DFT results

At the HISS+SOC level, the (100) surface plane of InGa4Sb5 (space group No. 82) (film thickness 19.6 Å) shows a VBM depth below vacuum of 4.91 eV.
At the OFR2 level, the (11-20) surface plane of Hg2ZnTe3 (space group No. 156) (film thickness 9.0 Å) shows a VBM depth below vacuum of 5.08 eV.